Simulation summary

Calculations on HfO$_{2}$:Bi (6.25 cat%) in the monoclinic P21/c phase with compensating V_O on 1.56% of sites (unstressed, disorder represented by a single Hf$_{30}$Bi$_{2}$O$_{63}$ quasirandom cell) with HSE06 (remark: not checked against measurements) yield a shortest pseudocubic lattice parameter of 5.146 Å, a middle pseudocubic lattice parameter of 5.211 Å and a maximum pseudocubic lattice parameter of 5.321 Å.
With ωB97M-V//ωB97X-D3(BJ), we obtain for gaseous SiF4(py) (name: tetrafluoro(pyridine)silicon) (remark: not checked against measurements) a vertical ionization energy of 10.62 eV, an adiabatic IP (cation fragments into a weakly bound complex) of 9.39 eV, a vertical electron affinity of 0.28 eV, an adiabatic electron affinity E$_{ea}$ of 0.98 eV and an anion vertical electron detachment energy (VEDE) of 1.76 eV.
Calculations on the gas-phase protolysis Ru(EtCp)2 + HCOOH → Ru(EtCp)(HCOO) + EtCpH (EtCpH: 1-ethylcyclopentadiene) with ωB97X-D3(BJ) yield a change in entropy from reactants to products at 298 K and 1 bar of 46.1 J/(mol K) and a ΔZPE of reaction of -6.0 kJ/mol.
Calculations on ZrO$_{2}$ (polar orthorhombic Pca2₁) doped with Y on 6.25% of the cation sublattice and charge-balanced by vacancies on 1.56% of O sites (ε = -3% (biaxial), (111) film, Zr$_{30}$Y$_{2}$O$_{63}$ SQS supercell, uniform P reversal, oxygen moving across the cation planes via a Pbcm structure) with HSE06 on r²SCAN+rVV10 geometries (remark: not checked against measurements) yield a polarisation switching barrier of 146.2 meV per formula unit.
Calculations on L21 Ni$_{2}$NbAl (after r2SCAN structural relaxation) with r²SCAN with spin–orbit coupling + Boltzmann transport with a constant mean free path (remark: not checked against measurements; the lattice has imaginary phonons at 295 K in one or more functionals) yield a transverse orbital magnetoresistance Δρ/ρ at Bλ = 100 T nm (averaged over three axes) of 0.62 %, a transverse orbital magnetoresistance Δρ/ρ at Bλ = 1000 T nm (averaged over three axes) of 36 %, an orbital Δρ$_{∥}$/ρ$_{0}$ averaged over three axes at Bℓ = 100 T·nm of 0.25 % and an orbital Δρ$_{∥}$/ρ$_{0}$ averaged over three axes at Bℓ = 1000 T·nm of 5.2 %.
With r2SCAN, we obtain for interstitial H in 4H-SiC (P63mc) (in its lowest form at each charge) (remark: not checked against measurements) a relaxation volume at charge -1, Fermi level at the top of the valence band of 2.6 Å^3, a relaxation volume in charge state -1 with the Fermi level at the conduction band minimum of 2.2 Å^3, a rate of change of the formation energy with equibiaxial tensile strain in (001), charge -1, Fermi level at the top of the valence band of -29 meV/% and a dE_f/dε (uniaxial stress ∥ [100], tensile ε > 0, q = -1, E$_{F}$ = E$_{VBM}$) of -12 meV/%.
With optB86b-vdW, we obtain for an antiparallel bilayer of MoSe2 in AbA AcA stacking (sites labeled bottom to top, uppercase for anions and lowercase for cations) (remark: not checked against measurements; sensitive to the choice of valence shells) an energy relative to AbA BaB stacking of 74.31 meV per unit cell and a distance from the top atomic plane of the lower layer to the bottom atomic plane of the upper layer of 3.757 Å.
Calculations on a C atom (bonded to 3 H and C; C-C 1.49 Å) of intact adsorbed acetone on clean α-Al$_{2}$O$_{3}$(0001) slab (θ = 0.73 nm⁻²) with r²SCAN on r²SCAN+rVV10 geometries yield an initial-state Bader charge of C (no core hole) of 0.03 e.
With r²SCAN+rVV10, we obtain for Hf$_{0.5}$Zr$_{0.5}$O$_{2}$:(Gd,F) in the polar Pca2₁ phase, 6.25% cation-site Gd and 3.12% anion-site F (zero pressure, single Hf$_{15}$Zr$_{15}$Gd$_{2}$O$_{62}$F$_{2}$ SQS realization, uniform (no nucleation or domain walls) switching via Pbcm with through-plane O displacement past the cations) (remark: this method missed its lab check; real films switch at far lower fields) a theoretical intrinsic coercivity from the steepest slope of the polarization-reversal path, forward of 15.0 MV/cm and an ideal coercive field from the steepest point of the switching energy profile, backward of 14.9 MV/cm.
With r²SCAN+rVV10//rev-vdW-DF2, we obtain for the reaction Ir(cyclo[CCH2CH2CHCHCH2CH2CH])(MeCp)* → Ir(MeCp)* + cyclo[CCH2CH2CHCHCH2CH2CH]* on Ir(111) (remark: the same calculation in rev-vdW-DF2 missed its lab check; only an estimate, as no saddle converged) an E$_{a}$ from the adsorbed reactant of 1.84 eV.
Calculations on an In atom (bonded to 6 O at 2.09 to 2.39 Å) (the lower in coupling of 2 such) in amorphous indium-gallium oxide (3:1 In:Ga) (defect-free, melt-quenched sample 2) with LAK on r²SCAN geometries (remark: such values missed their lab check, which had only other elements; a learned potential made the glass) yield a nuclear quadrupole interaction constant C_Q(¹¹⁵In) of -220 MHz.
With PBEsol + Boltzmann transport with a constant mean free path, we obtain for LaPdSb (P6$_{3}$/mmc) (after r2SCAN structural relaxation) (remark: not checked against measurements; without dispersion, so weakly bound layers or chains may lie too far apart) a transverse orbital magnetoresistance Δρ/ρ at Bλ = 100 T nm (averaged over three axes) of 2.5 %, a transverse orbital magnetoresistance Δρ/ρ at Bλ = 1000 T nm (averaged over three axes) of 93 %, an orbital Δρ$_{∥}$/ρ$_{0}$ averaged over three axes at Bℓ = 100 T·nm of 0.49 % and an orbital Δρ$_{∥}$/ρ$_{0}$ averaged over three axes at Bℓ = 1000 T·nm of 6.6 %.